DFT results

crystal, system, method, result
gaseous Co(MeCp)(CO)2, name: dicarbonyl(methylcyclopentadienyl)cobalt, ωB97X-D3(BJ), ZPE 3.554 eV
gaseous InH3(C2H4), name: (ethylene)trihydridoindium, ωB97X-D3(BJ), ZPE 1.949 eV
gaseous Ir(C2H4)(CO)⁺, "singlet, cation of: carbonyl(ethylene)iridium", ωB97X-D3(BJ), ZPE 1.736 eV
gaseous MnI(CO)5⁺, "doublet, cation of: pentacarbonyliodomanganese", ωB97X-D3(BJ), ZPE 1.168 eV
gaseous TiO(OH)⁺, "singlet, cation of: hydroxooxotitanium", ωB97X-D3(BJ), ZPE 0.459 eV
gaseous ZrCpF3⁻, "doublet, anion of: (cyclopentadienyl)trifluorozirconium", ωB97X-D3(BJ), ZPE 2.420 eV
gaseous Sb(OMe)⁺, "doublet, cation of: methoxoantimony", ωB97X-D3(BJ), ZPE 1.131 eV; lowest harmonic vibrational frequency 114 cm-1; highest harmonic frequency ω_max 3197 cm-1
gaseous IrCp(PH3)⁻, "doublet, anion of: (cyclopentadienyl)(phosphine)iridium", ωB97X-D3(BJ), ZPE 2.982 eV
gaseous Ni(PH3), name: (phosphine)nickel, ωB97X-D3(BJ), ZPE 0.744 eV; lowest harmonic vibrational frequency 446 cm-1; highest harmonic frequency ω_max 2448 cm-1
gaseous TiH2F⁺, "triplet, rearranged, cation of: fluorodihydridotitanium", ωB97X-D3(BJ), ZPE 0.430 eV
gaseous MoH6⁺, "doublet, rearranged, cation of: molybdenum hexahydride", ωB97X-D3(BJ), ZPE 1.254 eV; lowest harmonic vibrational frequency 321 cm-1; highest harmonic frequency ω_max 2667 cm-1
gaseous BaI2⁺, "doublet, rearranged, cation of: barium diiodide", ωB97X-D3(BJ), ZPE 0.027 eV
gaseous BaF⁺, "singlet, cation of: barium monofluoride", ωB97X-D3(BJ), ZPE 0.033 eV; vibrational frequency (harmonic) 540 cm-1
gaseous B(SH)2, name: bis(sulfanyl)boron, ωB97X-D3(BJ), ZPE 0.605 eV; lowest harmonic vibrational frequency 219 cm-1; highest harmonic frequency ω_max 2734 cm-1
gaseous Rh(N2)⁺, "triplet, cation of: (dinitrogen)rhodium", ωB97X-D3(BJ), ZPE 0.198 eV
gaseous ZnFCl⁺, "doublet, cation of: chlorofluorozinc", ωB97X-D3(BJ), ZPE 0.075 eV